Calculated properties

Conduction-band electrons in Bi2SSe2 (R-3m) was studied in HSE06+SOC, where its thermoelectric power (TEP) at 600 K with doping of 1e+18 per cubic centimetre equals -149 μV K⁻¹, its thermoelectric power (TEP) at 600 K with doping of 1e+19 per cubic centimetre equals -159 μV K⁻¹ and its thermoelectric power (TEP) at 600 K with doping of 1e+20 per cubic centimetre equals -75 μV K⁻¹.
Within HSE06+SOC, conduction-band electrons in lanthanum yttrium oxide (LaYO3) (Ibca) is found to have a thermoelectric power (TEP) at 600 K with doping of 1e+18 per cubic centimetre of -512 μV K⁻¹, a thermoelectric power (TEP) at 600 K with doping of 1e+19 per cubic centimetre of -316 μV K⁻¹, a thermoelectric power (TEP) at 600 K with doping of 1e+20 per cubic centimetre of -139 μV K⁻¹ and a thermoelectric power (TEP) at 600 K with doping of 1e+21 per cubic centimetre of -39 μV K⁻¹.
Within r2SCAN+SOC, valence-band holes in CaZrN2 (calcium zirconium nitride) (R-3m) (remark: The undoped crystal's own electrons and holes change the coefficient by 10 μV/K or more up to 10¹⁸ per cm³ at 900 K, and the second set's often at heavier doping and lower temperature too. Those values hang on the gap, and on giving electrons and holes the same relaxation time. r2SCAN usually makes a gap too narrow. HSE06 gives these bands a gap of 1.38 eV) is found to have a thermoelectric power (TEP) at 600 K with doping of 1e+18 per cubic centimetre of 571 μV K⁻¹, a thermoelectric power (TEP) at 600 K with doping of 1e+19 per cubic centimetre of 376 μV K⁻¹, a thermoelectric power (TEP) at 600 K with doping of 1e+20 per cubic centimetre of 192 μV K⁻¹ and a thermoelectric power (TEP) at 600 K with doping of 1e+21 per cubic centimetre of 79 μV K⁻¹.
Within HSE06+SOC, holes in SrTi(BO3)2 (R-3) is found to have a thermoelectric power (TEP) at 600 K with doping of 1e+18 per cubic centimetre of 805 μV K⁻¹, a thermoelectric power (TEP) at 600 K with doping of 1e+19 per cubic centimetre of 607 μV K⁻¹, a thermoelectric power (TEP) at 600 K with doping of 1e+20 per cubic centimetre of 409 μV K⁻¹ and a thermoelectric power (TEP) at 600 K with doping of 1e+21 per cubic centimetre of 217 μV K⁻¹.
Within HSE06+SOC, valence-band holes in TlMo3Te3 (thallium molybdenum telluride) (P63/m) is found to have a thermoelectric power (TEP) at 600 K with doping of 1e+18 per cubic centimetre of 8 μV K⁻¹, a thermoelectric power (TEP) at 600 K with doping of 1e+19 per cubic centimetre of 8 μV K⁻¹, a thermoelectric power (TEP) at 600 K with doping of 1e+20 per cubic centimetre of 5 μV K⁻¹ and a thermoelectric power (TEP) at 600 K with doping of 1e+21 per cubic centimetre of -22 μV K⁻¹.
Valence-band holes in stannite-type copper zinc silicon selenide was studied in HSE06+SOC, where its thermoelectric power (TEP) at 600 K with doping of 1e+18 per cubic centimetre equals 614 μV K⁻¹, its thermoelectric power (TEP) at 600 K with doping of 1e+19 per cubic centimetre equals 418 μV K⁻¹, its thermoelectric power (TEP) at 600 K with doping of 1e+20 per cubic centimetre equals 239 μV K⁻¹ and its thermoelectric power (TEP) at 600 K with doping of 1e+21 per cubic centimetre equals 116 μV K⁻¹.
Within HSE06+SOC, conduction-band electrons in ordered Hg0.25Cd0.75O (Pmn21) is found to have a thermoelectric power (TEP) at 600 K with doping of 1e+18 per cubic centimetre of -317 μV K⁻¹, a thermoelectric power (TEP) at 600 K with doping of 1e+19 per cubic centimetre of -145 μV K⁻¹ and a thermoelectric power (TEP) at 600 K with doping of 1e+20 per cubic centimetre of -51 μV K⁻¹.
Valence-band holes in wurtzite gallium antimonide (P63mc) was studied in r2SCAN+SOC (remark: The undoped crystal's own electrons and holes change the coefficient by 10 μV/K or more up to 10¹⁹ per cm³ at 600 K and up to 10¹⁹ at 900 K, and the second set's often at heavier doping and lower temperature too. Those values, of which some even have their sign reversed, hang on the gap, and on giving electrons and holes the same relaxation time. r2SCAN usually makes a gap too narrow. HSE06 gives these bands a gap of 0.50 eV), where its thermoelectric power (TEP) at 600 K with doping of 1e+18 per cubic centimetre equals -8 μV K⁻¹, its thermoelectric power (TEP) at 600 K with doping of 1e+19 per cubic centimetre equals 232 μV K⁻¹ and its thermoelectric power (TEP) at 600 K with doping of 1e+20 per cubic centimetre equals 120 μV K⁻¹.
Electrons in RuGa2 (Fddd) was studied in HSE06+SOC, where its thermoelectric power (TEP) at 600 K with doping of 1e+18 per cubic centimetre equals -352 μV K⁻¹, its thermoelectric power (TEP) at 600 K with doping of 1e+19 per cubic centimetre equals -568 μV K⁻¹, its thermoelectric power (TEP) at 600 K with doping of 1e+20 per cubic centimetre equals -377 μV K⁻¹ and its thermoelectric power (TEP) at 600 K with doping of 1e+21 per cubic centimetre equals -185 μV K⁻¹.
Holes in BiScSe3 (R3m) was studied in r2SCAN+SOC (remark: The undoped crystal's own electrons and holes change the coefficient by 10 μV/K or more up to 10¹⁸ per cm³ at 600 K and up to 10¹⁹ at 900 K, and the second set's often at heavier doping and lower temperature too. Those values hang on the gap, and on giving electrons and holes the same relaxation time. r2SCAN usually makes a gap too narrow. HSE06 gives these bands a gap of 0.65 eV), where its thermoelectric power (TEP) at 600 K with doping of 1e+18 per cubic centimetre equals 473 μV K⁻¹, its thermoelectric power (TEP) at 600 K with doping of 1e+19 per cubic centimetre equals 316 μV K⁻¹, its thermoelectric power (TEP) at 600 K with doping of 1e+20 per cubic centimetre equals 153 μV K⁻¹ and its thermoelectric power (TEP) at 600 K with doping of 1e+21 per cubic centimetre equals 46 μV K⁻¹.
Conduction-band electrons in Y3Pd2Si3 (yttrium palladium silicide) (Cmcm) was studied in HSE06+SOC, where its thermoelectric power (TEP) at 600 K with doping of 1e+18 per cubic centimetre equals 6 μV K⁻¹, its thermoelectric power (TEP) at 600 K with doping of 1e+19 per cubic centimetre equals 6 μV K⁻¹, its thermoelectric power (TEP) at 600 K with doping of 1e+20 per cubic centimetre equals 6 μV K⁻¹ and its thermoelectric power (TEP) at 600 K with doping of 1e+21 per cubic centimetre equals 6 μV K⁻¹.
Within HSE06+SOC, valence-band holes in AgCuGaInTe4 (I-4) is found to have a thermoelectric power (TEP) at 600 K with doping of 1e+18 per cubic centimetre of 531 μV K⁻¹, a thermoelectric power (TEP) at 600 K with doping of 1e+19 per cubic centimetre of 336 μV K⁻¹, a thermoelectric power (TEP) at 600 K with doping of 1e+20 per cubic centimetre of 160 μV K⁻¹ and a thermoelectric power (TEP) at 600 K with doping of 1e+21 per cubic centimetre of 57 μV K⁻¹.
Valence-band holes in K2BaMo2O8 (potassium barium molybdenum oxide) (R-3m) was studied in HSE06+SOC (remark: The holes are so heavy that they may hop rather than move in bands, which the calculation assumes), where its thermoelectric power (TEP) at 600 K with doping of 1e+18 per cubic centimetre equals 810 μV K⁻¹, its thermoelectric power (TEP) at 600 K with doping of 1e+19 per cubic centimetre equals 612 μV K⁻¹, its thermoelectric power (TEP) at 600 K with doping of 1e+20 per cubic centimetre equals 414 μV K⁻¹ and its thermoelectric power (TEP) at 600 K with doping of 1e+21 per cubic centimetre equals 223 μV K⁻¹.
Within r2SCAN+SOC, valence-band holes in HT-GePtTi (Pnma) (remark: The undoped crystal's own electrons and holes change the coefficient by 10 μV/K or more up to 10²⁰ per cm³ at 300 K, up to 10²¹ at 600 K and up to 10²¹ at 900 K, and the second set's often at heavier doping and lower temperature too. Those values hang on the overlap, and on giving electrons and holes the same relaxation time. HSE06 gives these bands no gap) is found to have a thermoelectric power (TEP) at 600 K with doping of 1e+18 per cubic centimetre of 14 μV K⁻¹, a thermoelectric power (TEP) at 600 K with doping of 1e+19 per cubic centimetre of 15 μV K⁻¹, a thermoelectric power (TEP) at 600 K with doping of 1e+20 per cubic centimetre of 27 μV K⁻¹ and a thermoelectric power (TEP) at 600 K with doping of 1e+21 per cubic centimetre of 78 μV K⁻¹.
Within r2SCAN+SOC, valence-band holes in BLa6N3O6 (Cmcm) (remark: The undoped crystal's own electrons and holes change the coefficient by 10 μV/K or more up to 10¹⁸ per cm³ at 900 K, and the second set's often at heavier doping and lower temperature too. Those values hang on the gap, and on giving electrons and holes the same relaxation time. r2SCAN usually makes a gap too narrow. HSE06 gives these bands a gap of 2.02 eV) is found to have a thermoelectric power (TEP) at 600 K with doping of 1e+18 per cubic centimetre of 714 μV K⁻¹, a thermoelectric power (TEP) at 600 K with doping of 1e+19 per cubic centimetre of 515 μV K⁻¹, a thermoelectric power (TEP) at 600 K with doping of 1e+20 per cubic centimetre of 316 μV K⁻¹ and a thermoelectric power (TEP) at 600 K with doping of 1e+21 per cubic centimetre of 106 μV K⁻¹.
Valence-band holes in AgCu3In4Te8 (silver copper indium telluride) (P1) was studied in r2SCAN+SOC (remark: The undoped crystal's own electrons and holes change the coefficient by 10 μV/K or more up to 10¹⁸ per cm³ at 600 K and up to 10¹⁹ at 900 K, and the second set's often at heavier doping and lower temperature too. Those values, of which some even have their sign reversed, hang on the gap, and on giving electrons and holes the same relaxation time. r2SCAN usually makes a gap too narrow. HSE06 gives these bands a gap of 0.75 eV), where its thermoelectric power (TEP) at 600 K with doping of 1e+18 per cubic centimetre equals 150 μV K⁻¹, its thermoelectric power (TEP) at 600 K with doping of 1e+19 per cubic centimetre equals 339 μV K⁻¹, its thermoelectric power (TEP) at 600 K with doping of 1e+20 per cubic centimetre equals 167 μV K⁻¹ and its thermoelectric power (TEP) at 600 K with doping of 1e+21 per cubic centimetre equals 55 μV K⁻¹.
Within HSE06+SOC, valence-band holes in SiTe4Zn2 (I-42m) is found to have a thermoelectric power (TEP) at 600 K with doping of 1e+18 per cubic centimetre of 611 μV K⁻¹, a thermoelectric power (TEP) at 600 K with doping of 1e+19 per cubic centimetre of 414 μV K⁻¹, a thermoelectric power (TEP) at 600 K with doping of 1e+20 per cubic centimetre of 224 μV K⁻¹ and a thermoelectric power (TEP) at 600 K with doping of 1e+21 per cubic centimetre of 82 μV K⁻¹.
Within r2SCAN+SOC, holes in ZrSnTe (P4/nmm) (remark: The undoped crystal's own electrons and holes change the coefficient by 10 μV/K or more up to 10²⁰ per cm³ at 300 K, up to 10²¹ at 600 K and up to 10²¹ at 900 K, and the second set's often at heavier doping and lower temperature too. Those values hang on the overlap, and on giving electrons and holes the same relaxation time. r2SCAN can close a real gap. HSE06 gives these bands no gap) is found to have a thermoelectric power (TEP) at 600 K with doping of 1e+18 per cubic centimetre of 17 μV K⁻¹, a thermoelectric power (TEP) at 600 K with doping of 1e+19 per cubic centimetre of 18 μV K⁻¹, a thermoelectric power (TEP) at 600 K with doping of 1e+20 per cubic centimetre of 26 μV K⁻¹ and a thermoelectric power (TEP) at 600 K with doping of 1e+21 per cubic centimetre of 49 μV K⁻¹.
Within HSE06+SOC, holes in CuAl3Se5 (P1) is found to have a thermoelectric power (TEP) at 600 K with doping of 1e+18 per cubic centimetre of 691 μV K⁻¹, a thermoelectric power (TEP) at 600 K with doping of 1e+19 per cubic centimetre of 493 μV K⁻¹, a thermoelectric power (TEP) at 600 K with doping of 1e+20 per cubic centimetre of 303 μV K⁻¹ and a thermoelectric power (TEP) at 600 K with doping of 1e+21 per cubic centimetre of 148 μV K⁻¹.
Holes in LaIrO3 (Pnma) was studied in HSE06+SOC, where its thermoelectric power (TEP) at 600 K with doping of 1e+18 per cubic centimetre equals 696 μV K⁻¹, its thermoelectric power (TEP) at 600 K with doping of 1e+19 per cubic centimetre equals 498 μV K⁻¹, its thermoelectric power (TEP) at 600 K with doping of 1e+20 per cubic centimetre equals 303 μV K⁻¹ and its thermoelectric power (TEP) at 600 K with doping of 1e+21 per cubic centimetre equals 134 μV K⁻¹.
Within r2SCAN+SOC, valence-band holes in Ga2Ti2O7 (gallium titanium oxide) (P21/c) is found to have a thermoelectric power (TEP) at 600 K with doping of 1e+18 per cubic centimetre of 702 μV K⁻¹, a thermoelectric power (TEP) at 600 K with doping of 1e+19 per cubic centimetre of 504 μV K⁻¹, a thermoelectric power (TEP) at 600 K with doping of 1e+20 per cubic centimetre of 309 μV K⁻¹ and a thermoelectric power (TEP) at 600 K with doping of 1e+21 per cubic centimetre of 135 μV K⁻¹.
Valence-band holes in AuBaLaSSe2 (Cmcm) was studied in r2SCAN+SOC, where its thermoelectric power (TEP) at 600 K with doping of 1e+18 per cubic centimetre equals 584 μV K⁻¹, its thermoelectric power (TEP) at 600 K with doping of 1e+19 per cubic centimetre equals 389 μV K⁻¹, its thermoelectric power (TEP) at 600 K with doping of 1e+20 per cubic centimetre equals 215 μV K⁻¹ and its thermoelectric power (TEP) at 600 K with doping of 1e+21 per cubic centimetre equals 109 μV K⁻¹.
Valence-band holes in Cu3SbSe4 (I-42m) was studied in r2SCAN+SOC (remark: The undoped crystal's own electrons and holes change the coefficient by 10 μV/K or more up to 10²¹ per cm³ at 300 K, up to 10²¹ at 600 K and up to 10²¹ at 900 K, and the second set's often at heavier doping and lower temperature too. Those values hang on the overlap, and on giving electrons and holes the same relaxation time. r2SCAN can close a real gap. HSE06 gives these bands no gap), where its thermoelectric power (TEP) at 600 K with doping of 1e+18 per cubic centimetre equals 36 μV K⁻¹, its thermoelectric power (TEP) at 600 K with doping of 1e+19 per cubic centimetre equals 36 μV K⁻¹, its thermoelectric power (TEP) at 600 K with doping of 1e+20 per cubic centimetre equals 37 μV K⁻¹ and its thermoelectric power (TEP) at 600 K with doping of 1e+21 per cubic centimetre equals 44 μV K⁻¹.
Within r2SCAN+SOC, valence-band holes in Ba8O14PtSi2 (C2/m) (remark: The holes are so heavy that they may hop rather than move in bands, which the calculation assumes) is found to have a thermoelectric power (TEP) at 600 K with doping of 1e+18 per cubic centimetre of 730 μV K⁻¹, a thermoelectric power (TEP) at 600 K with doping of 1e+19 per cubic centimetre of 531 μV K⁻¹, a thermoelectric power (TEP) at 600 K with doping of 1e+20 per cubic centimetre of 331 μV K⁻¹ and a thermoelectric power (TEP) at 600 K with doping of 1e+21 per cubic centimetre of 116 μV K⁻¹.